HSE gives Li₂SiAs₂ (#122) a calculated minimum direct band gap of 1.91 eV.
GGA-PBEsol predicts that ZnTh₂TiP₂N₈ (#5) has a calculated minimum direct band gap of 1.74 eV.
r²SCAN+U predicts that RbVF3 (Fd-3m) has a calculated minimum direct band gap of 0.13 eV.
r²SCAN+rVV10 gives CsYMnTe₃ (#63) a calculated minimum direct band gap of 1.76 eV.
r²SCAN+rVV10 predicts that Na₂BaSe₂ (#164) has a calculated minimum direct band gap of 3.10 eV.
r²SCAN+U gives TbFe₃(BO₃)₄ (#155) (remark: 4f levels left out) a calculated minimum direct band gap of 2.69 eV.
GGA-PBE gives Ca2(BH4)3H (Pm) a calculated minimum direct band gap of 4.07 eV.
HSE gives Rb2PtI4 (P4/mmm) a calculated minimum direct band gap of 2.53 eV, a calculated density of 4.35 g/cm^3 and an energy above the convex hull of competing phases of -9 meV atom⁻¹.
HSE predicts that LiAsTe₂ (#9) has a calculated minimum direct band gap of 0.99 eV.
HSE predicts that BiCuOSe (#129) has a calculated minimum direct band gap of 1.33 eV.
r²SCAN gives K₂NiH₆ (#164) a calculated minimum direct band gap of 3.70 eV.
r²SCAN+U predicts that Sr₄NiTaO₈ (#65) has a calculated minimum direct band gap of 0.74 eV.